Calculated properties

Calculations on the gas-phase dissociative ionization e⁻ + SeMe(iPr) → Se(iPr) + CH3⁺ + 2 e⁻ with CCSD(T)//ωB97X-D3(BJ) (remark: not checked against measurements) yield a thermochemical threshold energy at 0 K of 12.45 eV.

Calculations on dissociative electron attachment to gas-phase SO2H2 yielding HSO2⁻ + H with PBE0-D3(BJ)//ωB97X-D3(BJ) (remark: not checked against measurements) yield a thermochemical threshold energy at 0 K of 0.43 eV.

Calculations on the gas-phase dissociative electron attachment e⁻ + HfEtCl3 → HfEtCl2 + Cl⁻ with B2GP-PLYP-D3(BJ)//ωB97X-D3(BJ) (remark: not checked against measurements) yield a thermochemical threshold energy at 0 K of 1.98 eV.

With PBE0-D3(BJ)//ωB97X-D3(BJ), we obtain for the gas-phase dissociative electron attachment e⁻ + AlMe(OH) → Al(OH) + CH3⁻ (remark: not checked against measurements) a thermochemical threshold energy at 0 K of 1.59 eV.

Calculations on dissociative electron attachment to gas-phase GeHCl2 yielding GeCl2⁻ + H with r2SCAN-D4//ωB97X-D3(BJ) (remark: not checked against measurements) yield a thermochemical threshold energy at 0 K of -0.12 eV.

Calculations on the gas-phase dissociative ionization e⁻ + Se(NMe2) → Se + NMe2⁺ + 2 e⁻ with r2SCAN-D4//ωB97X-D3(BJ) (remark: not checked against measurements; a ground state's spin is unsure; the ion is taken intact, though it has a lower isomer) yield a thermochemical threshold energy at 0 K of 11.07 eV.

Calculations on the gas-phase dissociative ionization e⁻ + GeCl2(C2H4) → GeCl2 + C2H4⁺ + 2 e⁻ with CCSD(T)//ωB97X-D3(BJ) (remark: not checked against measurements) yield a thermochemical threshold energy at 0 K of 10.69 eV.

With B2GP-PLYP-D3(BJ)//ωB97X-D3(BJ), we obtain for the gas-phase dissociative electron attachment e⁻ + Fe(OH)(Me-amd) → Fe(Me-amd) + OH⁻ (Me-amd: N,N'-dimethylacetamidinato) (remark: not checked against measurements; a ground state's spin is unsure) a thermochemical threshold energy at 0 K of 2.97 eV.

Calculations on the gas-phase EI fragmentation pathway C2HF + e⁻ → [CF]⁺ + CH + 2e⁻ (parent molecule: fluoroacetylene) with CCSD(T)//ωB97X-D3(BJ) yield a thermochemical threshold energy at 0 K of 16.49 eV.

Calculations on the gas-phase electron-impact dissociative ionization GaCl3(OH2) + e⁻ → Cl⁺ + GaCl2(OH2) + 2e⁻ with B2GP-PLYP-D3(BJ)//ωB97X-D3(BJ) (remark: not checked against measurements) yield a thermochemical threshold energy at 0 K of 17.21 eV.

Calculations on the gas-phase ion-pair formation e⁻ + WPhCl5 → WCl5⁻ + Ph⁺ + e⁻ with ωB97M-V//ωB97X-D3(BJ) (remark: not checked against measurements; far from the other functionals) yield a thermochemical threshold energy at 0 K of 5.76 eV.

Calculations on the dipolar dissociation (DD) channel e⁻ + WF5(NH2) → F⁻ + [WF4(NH2)]⁺ + e⁻ (gas phase) with PBE0-D3(BJ)//ωB97X-D3(BJ) (remark: not checked against measurements) yield a thermochemical threshold energy at 0 K of 9.53 eV.

With CCSD(T)//ωB97X-D3(BJ), we obtain for the gas-phase dissociative ionization e⁻ + SbOBr3 → SbOBr2 + Br⁺ + 2 e⁻ (remark: not checked against measurements) a thermochemical threshold energy at 0 K of 14.01 eV.

Calculations on the gas-phase dissociative ionization e⁻ + MeOH → CH2OH + H⁺ + 2 e⁻ (parent molecule: methanol) with CCSD(T)//ωB97X-D3(BJ) yield a thermochemical threshold energy at 0 K of 17.68 eV.

Calculations on the gas-phase dissociative ionization e⁻ + Nb(NtBu)H2 → NbH2 + NtBu⁺ (rearranged) + 2 e⁻ with PBE0-D3(BJ)//ωB97X-D3(BJ) (remark: not checked against measurements) yield a thermochemical threshold energy at 0 K of 11.41 eV.

Calculations on the dissociative attachment process e + HfCl(OH) → Cl⁻ + Hf(OH) in the gas phase with CCSD(T)//ωB97X-D3(BJ) (remark: not checked against measurements; the spin-orbit correction may lower a closed shell slightly too much) yield a thermochemical threshold energy at 0 K of 1.67 eV.

With ωB97M-V//ωB97X-D3(BJ), we obtain for the gas-phase dissociative electron attachment e⁻ + HfH(NMe2) → HfH + NMe2⁻ (remark: not checked against measurements; the spin-orbit correction may lower a closed shell slightly too much) a thermochemical threshold energy at 0 K of 3.55 eV.

With r2SCAN-D4//ωB97X-D3(BJ), we obtain for the gas-phase ion-pair formation e⁻ + GaMe2(NH2) → GaMe2⁺ + NH2⁻ + e⁻ (remark: not checked against measurements) a thermochemical threshold energy at 0 K of 9.25 eV.

With PBE0-D3(BJ)//ωB97X-D3(BJ), we obtain for the gas-phase dissociative electron attachment e⁻ + InMe2(iBu) → InMe(iBu)⁻ + CH3 (remark: not checked against measurements) a thermochemical threshold energy at 0 K of 1.38 eV.

Calculations on the gas-phase dissociative ionization e⁻ + 1-C6H12 → CH3CH2CHCH2CHCH2⁺ + H + 2 e⁻ (parent molecule: 1-hexene) with CCSD(T)//ωB97X-D3(BJ) yield a thermochemical threshold energy at 0 K of 10.96 eV.

Calculations on the gas-phase ion-pair dissociation e⁻ + H3PO4 → HOPO2OH⁻ + H⁺ + e⁻ (parent molecule: phosphoric acid) with r2SCAN-D4//ωB97X-D3(BJ) (remark: not checked against measurements) yield a thermochemical threshold energy at 0 K of 14.21 eV.

With B2GP-PLYP-D3(BJ)//ωB97X-D3(BJ), we obtain for the gas-phase dissociative ionization e⁻ + guan → (CH3)2NCNCH(CH3)2 + NiPr⁺ (rearranged) + 2 e⁻ (parent molecule: the neutral radical of the N,N'-diisopropyl-2-dimethylamidoguanidinato ligand) (remark: not checked against measurements) a thermochemical threshold energy at 0 K of 9.52 eV.

With PBE0-D3(BJ)//ωB97X-D3(BJ), we obtain for the gas-phase ion-pair formation e⁻ + Y(OMe)2 → Y(OMe)⁺ + OCH3⁻ + e⁻ (remark: not checked against measurements) a thermochemical threshold energy at 0 K of 8.87 eV.

With CCSD(T)//ωB97X-D3(BJ), we obtain for the gas-phase dissociative ionization e⁻ + Sn(SH)4 → Sn(SH)3⁺ + SH + 2 e⁻ (remark: not checked against measurements) a thermochemical threshold energy at 0 K of 10.09 eV.

Calculations on the gas-phase dissociative electron attachment e⁻ + GaMe2(CF3) → GaMe2 + CF3⁻ with r2SCAN-D4//ωB97X-D3(BJ) (remark: not checked against measurements) yield a thermochemical threshold energy at 0 K of 1.55 eV.

With r2SCAN-D4//ωB97X-D3(BJ), we obtain for the gas-phase dissociative ionization e⁻ + WOCl4(OMe2) → WOCl4⁺ + Me2O + 2 e⁻ (remark: not checked against measurements) a thermochemical threshold energy at 0 K of 10.87 eV.

Calculations on the gas-phase dissociative electron attachment e⁻ + Ru(CO)2(N2) → Ru(CO)2⁻ + N2 with ωB97M-V//ωB97X-D3(BJ) (remark: not checked against measurements) yield a thermochemical threshold energy at 0 K of -0.41 eV.

With r2SCAN-D4//ωB97X-D3(BJ), we obtain for the gas-phase dissociative electron attachment e⁻ + Sn(OtBu)3 → Sn(OtBu)2 + OtBu⁻ (remark: not checked against measurements) a thermochemical threshold energy at 0 K of -0.20 eV.

Calculations on the gas-phase dissociative electron attachment e⁻ + Si(NMe2)3(OH) → Si(NMe2)3 + OH⁻ with PBE0-D3(BJ)//ωB97X-D3(BJ) (remark: not checked against measurements) yield a thermochemical threshold energy at 0 K of 3.89 eV.

Calculations on the gas-phase dissociative electron attachment e⁻ + BCl2(SMe) → BCl(SMe)⁻ + Cl with PBE0-D3(BJ)//ωB97X-D3(BJ) (remark: not checked against measurements) yield a thermochemical threshold energy at 0 K of 4.07 eV.

With r2SCAN-D4//ωB97X-D3(BJ), we obtain for dissociative electron attachment to gas-phase GeH2(NH3) giving GeH(NH3)⁻ (a weakly bound complex of fragments) + H (remark: not checked against measurements) a thermochemical threshold energy at 0 K of 2.30 eV.

With ωB97M-V//ωB97X-D3(BJ), we obtain for the gas-phase dissociative electron attachment e⁻ + Mo(NtBu)(NH2) → Mo(NtBu)⁻ + NH2 (remark: not checked against measurements) a thermochemical threshold energy at 0 K of 3.18 eV.